Computed values

Calculations on a 2D form of MgPbO2 with PBE0@PBE yield a calculated band gap of 4.54 eV.